{"compound": "MnFeS3", "space_group": "P21/m", "method": "PBEsol", "N(E) within ~0.2 eV of E_F [states/eV per atom]": 0.702, "spin polarization near the Fermi level [%]": -30.30, "G_Hill [GPa]": 53.99, "polycrystalline Young's modulus (Hill) [GPa]": 128.0, "largest atomic spin magnetic moment [μB]": 2.175, "ν_VRH": 0.186}
{"compound": "YTaN2", "space_group": "R-3m", "system": "(10-10) facet, 3.7 Å thick", "method": "r2SCAN+SOC", "remark": "doubtful", "N(E) within ~0.2 eV of E_F [states/eV per atom]": 0.359}
{"compound": "CoAl5", "space_group": "P-3m1", "system": "(11-20) facet, 8.4 Å thick", "method": "optB88-vdW", "remark": "doubtful", "N(E) within ~0.2 eV of E_F [states/eV per atom]": 0.576}
{"compound": "NbNi2", "space_group": "Cmcm", "system": "(100) facet, 7.8 Å thick", "method": "r2SCAN", "N(E) within ~0.2 eV of E_F [states/eV per atom]": 1.026}
{"compound": "Pt2NiSi4", "space_group": "R-3m", "system": "(11-20) facet, 9.4 Å thick", "method": "HSE06", "N(E) within ~0.2 eV of E_F [states/eV per atom]": 0.305}
{"compound": "Y4Ag2InGa", "space_group": "R-3m", "system": "(11-20) facet, 5.1 Å thick", "method": "LDA", "N(E) within ~0.2 eV of E_F [states/eV per atom]": 1.046}
{"compound": "VCr3", "space_group": "Cmcm", "system": "(001) facet, 4.0 Å thick", "method": "LDA", "N(E) within ~0.2 eV of E_F [states/eV per atom]": 1.399}
{"compound": "BaPtIn2", "space_group": "Cmcm", "method": "PBEsol", "N(E) within ~0.2 eV of E_F [states/eV per atom]": 0.442}
{"compound": "Ag2In", "system": "(001) film, about 12 Å thick ({0001} on the underlying hexagonal axes)", "method": "r2SCAN", "N(E) within ~0.2 eV of E_F [states/eV per atom]": 0.272}
{"compound": "Au3Zn", "space_group": "P-6m2", "system": "(11-20) facet, 8.7 Å thick", "method": "HSEsol", "remark": "doubtful", "N(E) within ~0.2 eV of E_F [states/eV per atom]": 0.186}
{"compound": "TiWB2", "space_group": "Pmc21", "system": "(010) facet, 9.0 Å thick", "method": "r2SCAN+SOC", "N(E) within ~0.2 eV of E_F [states/eV per atom]": 0.449}
{"compound": "Ti3Pt2PdZn2Al", "space_group": "Amm2", "system": "(010) surface, 12.8 Å film", "method": "HISS", "N(E) within ~0.2 eV of E_F [states/eV per atom]": 0.421}
{"compound": "MnAgZn", "space_group": "P4/nmm", "system": "(110) facet, 5.9 Å thick", "method": "PBEsol", "N(E) within ~0.2 eV of E_F [states/eV per atom]": 0.581}
{"compound": "BaZn2", "space_group": "Imma", "system": "(110) surface, 10.5 Å film", "method": "PBEsol", "N(E) within ~0.2 eV of E_F [states/eV per atom]": 0.665}
{"compound": "MgZr3N4", "space_group": "I4/mmm", "system": "(100) facet, 4.5 Å thick", "method": "HISS", "remark": "doubtful", "N(E) within ~0.2 eV of E_F [states/eV per atom]": 0.306}
{"compound": "Ba3O2", "space_group": "I41md", "system": "(110) facet, 8.2 Å thick", "method": "TM", "N(E) within ~0.2 eV of E_F [states/eV per atom]": 0.597}
{"compound": "MgZr3Pt2PdIn2", "space_group": "Amm2", "system": "(010) facet, 13.1 Å thick", "method": "r2SCAN", "N(E) within ~0.2 eV of E_F [states/eV per atom]": 0.769}
{"compound": "Zr6CO2", "space_group": "P-31m", "system": "(10-10) surface, 4.9 Å film", "method": "r2SCAN+rVV10", "N(E) within ~0.2 eV of E_F [states/eV per atom]": 0.852}
{"compound": "palladium sulfide", "space_group": "P63/mmc", "method": "r2SCAN", "N(E) within ~0.2 eV of E_F [states/eV per atom]": 0.488, "average band velocity magnitude at E_F [10⁵ m/s]": 3.618}
{"compound": "ScTiNi", "space_group": "Pnma", "system": "(001) facet, 3.7 Å thick", "method": "r2SCAN", "N(E) within ~0.2 eV of E_F [states/eV per atom]": 1.417}
{"compound": "Hf2MoSi2", "space_group": "P4/mbm", "method": "r2SCAN", "N(E) within ~0.2 eV of E_F [states/eV per atom]": 0.291}
{"compound": "YFePdSi2", "space_group": "I-4m2", "system": "(100) facet, 5.9 Å thick", "method": "HSE06", "remark": "doubtful", "N(E) within ~0.2 eV of E_F [states/eV per atom]": 0.365}
{"compound": "Hf3CoGe2", "space_group": "Pnma", "system": "(001) facet, 15.4 Å thick", "method": "HISS", "N(E) within ~0.2 eV of E_F [states/eV per atom]": 0.433}
{"compound": "LaAu6", "space_group": "C2/c", "system": "(100) facet, 7.7 Å thick", "method": "HSE06", "remark": "doubtful", "N(E) within ~0.2 eV of E_F [states/eV per atom]": 0.224}
{"compound": "Zr4N3", "space_group": "I4/mmm", "system": "(100) facet, 11.4 Å thick", "method": "r2SCAN+D3(BJ)", "N(E) within ~0.2 eV of E_F [states/eV per atom]": 0.468}
{"compound": "TaMo3S4Se4", "space_group": "Pm", "system": "nanosheet, 2L", "method": "rev-vdW-DF2", "N(E) within ~0.2 eV of E_F [states/eV per atom]": 0.309}
{"compound": "Hf5TiRh4", "space_group": "P4/mmm", "system": "(101) facet, 9.6 Å thick", "method": "HSE06", "N(E) within ~0.2 eV of E_F [states/eV per atom]": 0.579}
{"compound": "Rh2In2Sn", "space_group": "P-3m1", "method": "HISS+SOC", "N(E) within ~0.2 eV of E_F [states/eV per atom]": 0.324}
{"compound": "Fe4Pd4Ni", "space_group": "I4/mmm", "system": "(001) facet, 7.2 Å thick", "method": "r2SCAN+rVV10", "N(E) within ~0.2 eV of E_F [states/eV per atom]": 0.825, "largest atomic spin magnetic moment [μB]": 3.231}
{"compound": "CaHgSn", "space_group": "P63mc", "system": "(10-10) surface, 4.2 Å film", "method": "r2SCAN+SOC", "N(E) within ~0.2 eV of E_F [states/eV per atom]": 0.432}
{"compound": "ReB2-type WB2", "space_group": "P63/mmc", "system": "(10-10) surface, 10.1 Å film", "method": "WC", "N(E) within ~0.2 eV of E_F [states/eV per atom]": 0.228}
{"compound": "LaYAgAl", "space_group": "P4mm", "system": "(110) facet, 10.1 Å thick", "method": "r2SCAN+SOC", "N(E) within ~0.2 eV of E_F [states/eV per atom]": 0.831}